Simulation summary

- Sm3ReO8 (P21/c), (001) surface: r2SCAN meta-GGA E_surf 0.79 J/m²
- Mo3OS5 (Cm, monoclinic): r2SCAN meta-GGA bulk modulus B_0 43 GPa
- Y2ZnSe4 spinel: r²SCAN+rVV10 volumetric mass density 5.00 g/cm^3, energy relative to competing phases 47 meV/atom, cohesion energy 4.78 eV per atom
- TlSr2AlO5 (Ima2, orthorhombic): HSE06 hybrid DFT net magnetic moment μ 0.00 μ_B/atom